{"formula": "NbMoN2", "sg": "P-31m", "xc": "LDA", "theoretical electronic band gap [eV]": 0.0}
{"formula": "SnCuScS3", "sg": "Cmc21", "case": "(1 1 0)-oriented surface, film 10.8 angstroms in thickness", "xc": "HSE12", "theoretical electronic band gap [eV]": 2.5}
{"formula": "Nb3O2N", "sg": "P4/mmm", "xc": "PBEsol", "theoretical electronic band gap [eV]": 0.0}
{"formula": "MgZn2S3", "sg": "Imm2", "case": "(010) surface, 17.4 Å film", "xc": "HSE06", "theoretical electronic band gap [eV]": 3.7}
{"formula": "Pd8Pt3Mg2", "sg": "P-1", "case": "(0 1 0)-oriented surface, film 5.9 angstroms in thickness", "xc": "HSE06", "theoretical electronic band gap [eV]": 0.0}
{"formula": "Nb2TaSi2", "sg": "P4/mbm", "case": "(1 0 1)-oriented surface, film 12.3 angstroms in thickness", "xc": "HSE06", "theoretical electronic band gap [eV]": 0.0}
{"formula": "tungsten", "sg": "Pm-3n", "case": "(3 1 1)-oriented surface, film 5.9 angstroms in thickness", "xc": "HSE03", "theoretical electronic band gap [eV]": 0.0, "lab value": "bulk W (β, Pm-3n): band gap 0 eV (a metal, no gap)"}
{"formula": "SnCo2Zr2", "sg": "P4/mbm", "case": "(1 0 0)-oriented surface, film 3.5 angstroms in thickness", "xc": "HSE06", "theoretical electronic band gap [eV]": 0.0}
{"formula": "Bi3SbAs4Se4", "sg": "Cm", "xc": "HSE06+D3(BJ)", "theoretical electronic band gap [eV]": 0.0}
{"formula": "Y6AsSe5", "sg": "C2/m", "xc": "r2SCAN+SOC", "theoretical electronic band gap [eV]": 0.0}
{"formula": "TiCrMnAl", "sg": "F-43m", "case": "(110) surface, 8.4 Å film", "xc": "r2SCAN+rVV10", "remark": "doubtful", "theoretical electronic band gap [eV]": 0.0}
{"formula": "Al12Cr", "sg": "Im-3", "xc": "rVV10", "theoretical electronic band gap [eV]": 0.0}